DFT results

Crystal, Symmetry, System, Functional, Result
ordered AlAs₀.₅Sb₀.₅, #122, "+2.4% (001) biaxial strain, out-of-plane dimension fixed", DD-r²SCANH, computed minimum direct band gap 1.846 eV
CdZnSi2SbP3, P1, at 6 GPa, DFT (r2SCAN), atomic volume 21 A^3/atom